amorphous mixed oxide of indium, gallium and zinc in the atomic proportions 10:1:1, O atom (bonded to 2 In, 1 Ga and 1 Zn; 3.33 Å from the defect) at an O vacancy holding two H (charge +2; as one H on metal and a hydroxyl; the missing O was bonded to 3 In and 1 Ga; nearest metals Ga at 1.8 Å, In at 2.2 Å, In at 2.5 Å, In at 2.8 Å and In at 3.6 Å)
functional: r²SCAN
remark: not checked against measurements; a learned potential made the glass; includes a lasting rearrangement of the glass; without the cell's charged background, about 0.2 eV higher per unit of positive charge; with the core hole its sign may differ
O 1s binding energy shift in the initial-state approximation, relative to the O mean in the pristine film: 0.44 eV
initial-state O 1s core-level shift (CLS) from the same atom's binding energy in the pristine structure: -0.15 eV